Simulation summary

Compound, Symmetry, Case, Functional, Remark, Isotropic HFCC for ¹³C [MHz], Anisotropic ¹³C HFC A_aniso (A∥ = A_iso + 2A_aniso) [MHz]
4H-SiC, P63mc, "Al on Si's site next to Be on Si's site, 4H polytype, charge 0, spin 1/2, on the hexagonal site of Si and the quasi-cubic site of Si, about Cs symmetry, nucleus: C with 1 Be at 1.80 Å and 3 Si at 1.87 to 1.89 Å, 3.16 Å from the atom with the most spin", PBEsol on HSE06 geometries, "the ground state is unsure; a mean over unlike nuclei or directions; may be spin-contaminated; rough, as it's sensitive to the k-mesh", 3.67, -0.69